niobium disulfide (NbS$_{2}$) in P-6m2 by rVV10 => mean density of states in a window of roughly ±0.4 eV centred on E$_{F}$ 0.738 states/eV per atom